RPA@r²SCAN gives Pt6AlIn (space group #123) (P4/mmm ordered phase, 67% dissimilar pairs) a total energy with respect to the Fm-3m-ordered phase of -9.924 meV atom⁻¹. DFT-LDA gives Nb2MoAl (space group P4/mmm) (remark: doubtful: it includes the strain energy of another functional's geometry) a total energy with respect to the Fm-3m-ordered phase of -81.68 meV atom⁻¹. SCAN+rVV10 gives HfCo2Ga (space group #221) (remark: doubtful: it includes the strain energy of another functional's geometry) a total energy with respect to the Fm-3m-ordered phase of 110.4 meV atom⁻¹. r²SCAN gives Co2FeSi (space group #123) (remark: doubtful: it includes the strain energy of another functional's geometry) a total energy with respect to the Fm-3m-ordered phase of 151.7 meV atom⁻¹.